Computed values

Within WC, ReCuPt4Ga2 (R-3m) (remark: doubtful: it includes the strain energy of another functional's geometry) is found to have a formation energy of -0.1 eV atom⁻¹.
Sr2FeTeO6 (Fm-3m) was studied in GGA-PBE (remark: doubtful: it includes the strain energy of another functional's geometry), where its formation energy equals -1.8 eV atom⁻¹.